FeCo4 (P-6m2) by optPBE-vdW → near-Fermi-level density of states (DOS, window half-width ≈ 0.4 eV) 1.364 states/eV per atom, spin polarisation near the Fermi level -9.78 %, largest local magnetic moment (spin contribution) 1.571 Bohr magnetons
Zn2Al3 (P-3m1), (0001) face, 11.5 Å thick film by LDA (remark: doubtful: it includes the strain energy of another functional's geometry) → surface formation energy 0.78 J/m2
Fe2Co3Ga (C2/m) by HSE06 → near-Fermi-level density of states (DOS, window half-width ≈ 0.4 eV) 0.322 states/eV per atom, spin polarisation near the Fermi level -27.95 %, largest local magnetic moment (spin contribution) 3.220 Bohr magnetons
Ag3ICl2Br6 (C2/m) by PBEsol+D3 → electron effective mass m* 0.22 m0
Nb2FePtSn2 (Fdd2), Tl incorporated on the Sn sublattice, on 1 of 8 sublattice sites by r2SCAN → calculated E_LUMO − E_HOMO 0.000 eV
TiTaCu (P4/nmm) by MACE-MPA-0 (machine-learned potential) → ΔHf -0.08 eV/atom
In3AlAs4 (Amm2), neutral As vacancy (next to 2 Al and 2 In), 32-atom cell by r²SCAN+D3(BJ) → calculated width of the largest electronic gap close to EF 0.287 eV, calculated E_LUMO − E_HOMO 0.000 eV
Ca2PdIn (P4/mmm), neutral Ca antisite on the Pd site, cell size N_atoms = 32 by HSE06 → near-Fermi-level density of states (DOS, window half-width ≈ 0.4 eV) 0.467 states/eV per atom
Au7Zn2Ga2 (Imm2), (010) face, 12.4 Å thick film by HSE06 → calculated electronic band gap 0.00 eV
Ti3VCN3 (R3m) by vdW-DF-C09 (remark: doubtful: it includes the strain energy of another functional's geometry) → ΔHf -1.82 eV/atom
Sr8MgIn2 (Immm) by PET-OMat-S (machine-learned potential) → isotropic shear modulus μ (Hill approximation) 8.53 GPa, aggregate Young's modulus Y (VRH) 21.64 GPa, Poisson's ratio from the Hill-averaged bulk and shear moduli 0.268, polycrystalline longitudinal sound velocity 2.810 km/s, vt (polycrystal) 1.582 km/s, Debye temperature ΘD from the average sound velocity 150.4 K
Li2MgI4 (Cmmm) by r2SCAN → lattice constant a 8.553 Å, lattice parameter b 12.04 Å, unit-cell parameter c 4.220 Å